Simulation summary

At the HISS level, Pd6Cu3AgSb2 in Cm (remark: doubtful: it includes the strain energy of another functional's geometry) shows a mixing energy relative to Pd3Ag2Sb and Pd3Cu2Sb in the Cmmm structure of 12.52 meV/atom.